First-principles data

Compound & System & Theory & Remark & E$_{v}$ of the slab's upper half relative to E$_{vac}$ [eV] & Conduction band edge of the slab's upper half on the absolute (vacuum) scale [eV] \\
\hline
rearranged model of free-OH-bearing amorphous SiO$_{2}$ with HF adsorbed at an areal density of 4.1 nm⁻² & simulation cell with a 1.45 nm² cross-section parallel to the surface & r²SCAN+rVV10 & a rebuilt layer, which a real surface needn't reach; one patch of a glass that a learned potential made & -8.58 & -2.12 \\
originally bare rutile-type SnO$_{2}$(110) slab with 7.0 O nm⁻² removed and 2 Cl added in place of each & simulation cell with a 1.29 nm² cross-section parallel to the surface & HSE06//r²SCAN+rVV10 & a rebuilt layer, which a real surface needn't reach; sensitive to the slab's thickness & -7.78 & -5.96 \\
β-Si$_{3}$N$_{4}$ (10$\bar{1}$0) facet modified from the bare state by swapping out 2 N for 3 O at a coverage of 2.3 swaps per nm² & simulation cell with a 1.32 nm² cross-section parallel to the surface & r²SCAN+rVV10 & a rebuilt layer, which a real surface needn't reach & -6.96 & -3.17 \\
AlN(10-10), with one F on each top Al and one H on each top N, after adsorbing 8.6 HF per nm² & 0.93 nm² cell & HSE06//r²SCAN+rVV10 & a rebuilt layer, which a real surface needn't reach & -8.08 & -2.02 \\
surface obtained by adsorbing 5.1 HCl per nm² on the bare (111) face of bixbyite-structured In$_{2}$O$_{3}$ & simulation cell with a 1.78 nm² cross-section parallel to the surface & HSE06//r²SCAN+rVV10 & a rebuilt layer, which a real surface needn't reach & -8.05 & -5.30 \\
initially clean amorphous InGaZnO$_{4}$ with 3.4 O atoms per nm² each replaced by 2 Br & simulation cell with a 1.16 nm² cross-section parallel to the surface & r²SCAN+rVV10 & a rebuilt layer, which a real surface needn't reach; one patch of a glass that a learned potential made & -7.18 & -5.40 \\
initially bare InP(110), after adsorbing 8.2 HF per nm² & 1.47 nm² cell & r²SCAN+rVV10 & a rebuilt layer, which a real surface needn't reach; this method missed its lab check on level shifts & -6.21 & -4.26 \\
Si0.5Ge0.5(100), with OH on each dimer's Si and H on its Ge, on alternate sides of the row, after replacing 3.3 OH per nm² by Cl & simulation cell with a 1.23 nm² cross-section parallel to the surface & HSE06//r²SCAN+rVV10 & one random arrangement of the alloy; r2SCAN+rVV10 missed its lab check on level shifts & -5.93 & -4.15 \\